Simulation summary

OH⁻-mediated Si–O bond scission in the SiO2 model cluster Si(OSiH3)F2-OSiH3 in water, associative attack at 1 molar etchant, with 3 more water molecules included explicitly / ωB97M-V/C-PCM//B3LYP-D4 (remark: this method missed its lab check) / effective activation Gibbs energy at 25 °C (maximum rise above the lowest preceding minimum, reactants included) 63.2 kJ mol⁻¹ / common logarithm of the transition-state theory (TST) rate per bond per second in 1 molar etchant at 25 °C 1.7
aqueous cleavage of the Si-C bond of Si(OH)3-CH2NH2 (a cluster model of a low-k film, as made or after a plasma) by water, associative route in pure H₂O, 3 explicit waters in addition to the reactants / PBE0-D3(BJ)/SMD//B3LYP-D4 (remark: this method missed its lab check) / effective activation Gibbs energy at 25 °C (maximum rise above the lowest preceding minimum, reactants included) 106.6 kJ mol⁻¹ / log10 of the pseudo-first-order Eyring rate constant per bond in s⁻¹ at 25 °C in pure water -5.9